| compound | system | method | remark | shortest adsorbate–surface C–Ti distance [angstrom] | shortest hydrogen bond donated by the adsorbate's N-H group, H···O distance [angstrom] | largest change in C-N bond length on adsorption [angstrom] | maximum adsorption-induced C–C bond length change [angstrom] |
|---|---|---|---|---|---|---|---|
| aniline adsorbed on TiN(111), with a full layer of O in the places of the next N | non-dissociative adsorption, θ = 1.08 nm⁻² | r²SCAN+rVV10 | an idealized termination; a bond of the surface opens | 2.45 | 2.24 | -0.043 | 0.018 |